r2SCAN on HSE06 geometries run on alpha-GaN, fluorine at an interstitial site adjacent to hydrogen at an interstitial site, charge +1, spin 1/2, about C1 symmetry, nucleus: Ga with 4 N at 1.92 to 1.95 Å, 4.38 Å from the atom with the most spin (remark: a lower, rearranged state exists) finished: ⁶⁹Ga quadrupole coupling constant = 5.06 MHz, Voronoi spin population of the atom = 0.004 electrons